Ni(NO3)2·2H2O(100) in P2_1/c, monoclinic was studied in r2SCAN+U+rVV10, where its valence band maximum below the vacuum level equals 7.5 eV. wadeite-type TiRb2Si3O9(10-10) was studied in DFT-r2SCAN, where its valence band maximum below the vacuum level equals 6.2 eV. Within r2SCAN+rVV10, ScRbTe2(10-14) in R-3m, rhombohedral is found to have a valence band maximum below the vacuum level of 4.4 eV. AlLa3O6(110) in Cmc2_1, orthorhombic was studied in DFT-r2SCAN, where its valence band maximum below the vacuum level equals 4.8 eV. Within DFT-r2SCAN, TiMgO3(111) in Ibca, orthorhombic is found to have a valence band maximum below the vacuum level of 6.9 eV. ordered SnTe0.25Se0.75(100) in P2_13, cubic was studied in r2SCAN+rVV10, where its valence band maximum below the vacuum level equals 4.9 eV. Within DFT-r2SCAN, RuPb2I6(0001) in P-31m, trigonal is found to have a valence band maximum below the vacuum level of 5.1 eV. The (010) surface of La2SiO4Te in Pbcm was studied in DFT-r2SCAN, where its valence band maximum below the vacuum level equals 5.2 eV. TiK2Si3O9(10-10) in P6_3/m, hexagonal was studied in DFT-r2SCAN, where its valence band maximum below the vacuum level equals 6.5 eV. Within DFT-r2SCAN, HgCa3Ba8Se4O24(100) in Pm-3m, cubic is found to have a valence band maximum below the vacuum level of 4.8 eV. MgSrB2O5(110) in C2/c, monoclinic was studied in DFT-r2SCAN, where its valence band maximum below the vacuum level equals 6.1 eV. Within r2SCAN+rVV10, SnCaTe2(001) in P4/nmm, tetragonal is found to have a valence band maximum below the vacuum level of 4.2 eV.